{"formula": "NaAg2CeCl6", "sg": "P2_1/c", "xc": "r²SCAN+U", "zz component of the Na electric-field-gradient tensor in its principal axis system [×10²¹ V/m²]": 0.53, "Na-site field-gradient asymmetry parameter": 0.60, "unsigned quadrupole coupling constant (QCC) of Na [MHz]": 1.33, "highest nuclear quadrupole resonance frequency of sodium [MHz]": 0.704, "zz component of the Ag electric-field-gradient tensor in its principal axis system [×10²¹ V/m²]": -6.96, "Ag-site field-gradient asymmetry parameter": 0.64}
{"formula": "RbBaInBr6", "sg": "P-31c", "xc": "r²SCAN+rVV10", "zz component of the Br electric-field-gradient tensor in its principal axis system [×10²¹ V/m²]": 23.8, "Br-site field-gradient asymmetry parameter": 0.31, "unsigned quadrupole coupling constant (QCC) of Br [MHz]": 178, "highest nuclear quadrupole resonance frequency of bromine [MHz]": 90.3}